CsCo3O6 [P-31m] by r²SCAN → mass density 4.69 g/cm3, energy relative to competing phases -15 meV/atom, E_coh 4.57 eV/atom
Ba2PtAg [P21/m] by r²SCAN → mass density 7.28 g/cm3, energy relative to competing phases 19 meV/atom, E_coh 3.74 eV/atom, electronic DOS g(E_F) 0.61 per eV per atom